Simulation summary

Crystal; Symmetry; Theory; Formation energy [eV per atom]
CaFe2PdO6; C2/c; r2SCAN meta-GGA; -1.66
Zn3SiAs2Te2; P-4m2; r²SCAN+rVV10; -0.34
Ba3MoTc2O9; P4/mmm; r²SCAN+U; -2.54
NaAgF3; Pnma; r2SCAN meta-GGA; -1.98